{"compound": "PdNiGeSi", "space_group": "No. 11", "system": "+4.5% biaxial strain in the (001) plane", "method": "PBE", "calculated energy gap [eV]": 0.00}
{"compound": "Al4SbP3", "space_group": "No. 215", "system": "on the lattice of Al4AsP3", "method": "GW (G0W0 from PBE)", "calculated energy gap [eV]": 1.04}
{"compound": "Na3SbO3", "space_group": "No. 217", "method": "HSE06@PBE", "calculated energy gap [eV]": 4.08}
{"compound": "InBP2", "space_group": "No. 160", "system": "-3% biaxial strain in the (10-10) plane", "method": "LDA", "calculated energy gap [eV]": 0.00}